First-principles data

Crystal  Functional  Remark  Result
a single Pd adatom at a B step (with a triangular microfacet) of Rh(111)  transition-state theory on RPBE with PBEsol's prefactor  the same calculation in r2SCAN+rVV10 missed its lab check on barriers; only a scale, as the barrier is under 3 kT  rate per path of hopping on the terrace (250 °C) 1.1e+11 s⁻¹; rate per path of hopping on the terrace (400 °C) 2e+11 s⁻¹
a single Sb adatom at a B step (with a triangular microfacet) of Hf(0001)  transition-state theory on r²SCAN+rVV10 with PBEsol's prefactor  this method missed its lab check on barriers; the slab's magnetism may be an artefact  rate per path of hopping on the terrace (25 °C) 5e+10 s⁻¹
single adatom of Mn at a step of type A (square microfacet) on Pt(111)  transition-state theory on r²SCAN+rVV10 with PBEsol's prefactor  this method missed its lab check on barriers; the slab's magnetism may be an artefact; only a scale, as the barrier is under 3 kT  rate per path of hopping on the terrace (400 °C) 1.5e+11 s⁻¹
a single Al adatom at an A step (with a square microfacet) of Ag(111)  transition-state theory on r²SCAN+rVV10  this method missed its lab check on barriers; the adatom is metastable, as it's lower once it enters or rearranges the surface; only a scale, as the barrier is under 3 kT  rate per path of hopping on the terrace (25 °C) 2.8e+11 s⁻¹; rate per path of hopping on the terrace (100 °C) 4.4e+11 s⁻¹; rate per path of hopping on the terrace (250 °C) 7.4e+11 s⁻¹; rate per path of hopping on the terrace (400 °C) 9.9e+11 s⁻¹
isolated Bi adatom at a close-packed step edge of Au(100)  transition-state theory on RPBE with r²SCAN+rVV10's prefactor  the same calculation in r2SCAN+rVV10 missed its lab check on barriers  rate per path of hopping on the terrace (25 °C) 0.49 s⁻¹; rate per path of hopping on the terrace (100 °C) 160 s⁻¹; rate per path of hopping on the terrace (250 °C) 120000 s⁻¹; rate per path of hopping on the terrace (400 °C) 4.6e+06 s⁻¹
single platinum adatom at the B-type step edge, with its triangular microfacet, on magnesium (0001)  transition-state theory on r²SCAN+rVV10  this method missed its lab check on barriers; the adatom is metastable, as it's lower once it enters or rearranges the surface; the prefactor is assumed, and may be tenfold off  rate per path of hopping on the terrace (25 °C) 2.4e+08 s⁻¹; rate per path of hopping on the terrace (100 °C) 1.5e+09 s⁻¹; rate per path of hopping on the terrace (250 °C) 1.2e+10 s⁻¹; rate per path of hopping on the terrace (400 °C) 3.6e+10 s⁻¹
a single Fe adatom at an A step (with a square microfacet) of Pd(111)  transition-state theory on r²SCAN+rVV10 with PBEsol's prefactor  this method missed its lab check on barriers; the adatom is metastable, as it's lower once it enters or rearranges the surface; the slab's magnetism may be an artefact; only a scale, as the barrier is under 3 kT  rate per path of hopping on the terrace (250 °C) 2.2e+11 s⁻¹; rate per path of hopping on the terrace (400 °C) 4e+11 s⁻¹
single adatom of Al at a step of type A (square microfacet) on Zr(0001)  transition-state theory on r²SCAN+rVV10 with PBEsol's prefactor  this method missed its lab check on barriers; the slab's magnetism may be an artefact  rate per path of hopping on the terrace (25 °C) 7e+09 s⁻¹; rate per path of hopping on the terrace (100 °C) 2.5e+10 s⁻¹; rate per path of hopping on the terrace (250 °C) 1e+11 s⁻¹
a single Au adatom at a B step (with a triangular microfacet) of Ti(0001)  transition-state theory on r²SCAN+rVV10 with PBEsol's prefactor  this method missed its lab check on barriers; the program warned about an electronic state; only a scale, as the barrier is under 3 kT  rate per path of hopping on the terrace (250 °C) 9.8e+10 s⁻¹; rate per path of hopping on the terrace (400 °C) 1.8e+11 s⁻¹
a single Sb adatom at an A step (with a square microfacet) of Zn(0001)  transition-state theory on PBEsol with r²SCAN+rVV10's prefactor  the same calculation in r2SCAN+rVV10 missed its lab check on barriers; only a scale, as the barrier is under 3 kT  rate per path of hopping on the terrace (250 °C) 1.2e+11 s⁻¹; rate per path of hopping on the terrace (400 °C) 2.3e+11 s⁻¹
single adatom of Hf at a step of type A (square microfacet) on Os(0001)  transition-state theory on RPBE with r²SCAN+rVV10's prefactor  the same calculation in r2SCAN+rVV10 missed its lab check on barriers  rate per path of hopping on the terrace (25 °C) 560000 s⁻¹; rate per path of hopping on the terrace (100 °C) 1.2e+07 s⁻¹; rate per path of hopping on the terrace (250 °C) 3.7e+08 s⁻¹; rate per path of hopping on the terrace (400 °C) 2.5e+09 s⁻¹
single nickel adatom at the B-type step edge, with its triangular microfacet, on iridium (111)  transition-state theory on RPBE with r²SCAN+rVV10's prefactor  the same calculation in r2SCAN+rVV10 missed its lab check on barriers  rate per path of hopping on the terrace (25 °C) 1.4e+09 s⁻¹; rate per path of hopping on the terrace (100 °C) 6.5e+09 s⁻¹; rate per path of hopping on the terrace (250 °C) 3.7e+10 s⁻¹; rate per path of hopping on the terrace (400 °C) 9.7e+10 s⁻¹
single adatom of Sb at a step of type A (square microfacet) on Ru(0001)  transition-state theory on PBEsol  the same calculation in r2SCAN+rVV10 missed its lab check on barriers  rate per path of hopping on the terrace (25 °C) 8.8e+08 s⁻¹; rate per path of hopping on the terrace (100 °C) 4.1e+09 s⁻¹; rate per path of hopping on the terrace (250 °C) 2.4e+10 s⁻¹; rate per path of hopping on the terrace (400 °C) 6.3e+10 s⁻¹
single adatom of Pd at a step of type A (square microfacet) on Ni(111)  transition-state theory on RPBE  the same calculation in r2SCAN+rVV10 missed its lab check on barriers; only a scale, as the barrier is under 3 kT  rate per path of hopping on the terrace (25 °C) 9.9e+10 s⁻¹; rate per path of hopping on the terrace (100 °C) 1.7e+11 s⁻¹; rate per path of hopping on the terrace (250 °C) 3.2e+11 s⁻¹; rate per path of hopping on the terrace (400 °C) 4.5e+11 s⁻¹